Computed values

Immm LiC(101) on I4/mmm Rb2HgO2(101), fit 2 by r2SCAN+rVV10 → work of separation (WoS) 0.651 J m-2, shortest interatomic distance across the interface 1.90 Å, interface dipole 1.31 eV
cubic PaAs(100) deposited on cubic BaO(100), coincidence cell 2 by r2SCAN+rVV10 (remark: this method failed a lab check: work of separation) → work of separation (WoS) 0.886 J m-2
monoclinic TiO(001) deposited on rhombohedral RbLaO₂(0001) by r2SCAN+rVV10 (remark: this method failed a lab check: work of separation) → work of separation (WoS) 0.349 J m-2
cubic HfN(100) deposited on orthorhombic Mg₂SiO₄(100) by r2SCAN+rVV10 (remark: this method failed a lab check: work of separation) → work of separation (WoS) 0.966 J m-2